Calculated properties

N3WY (Cmcm) / PBEsol / atomic volume 13.3 Å³/atom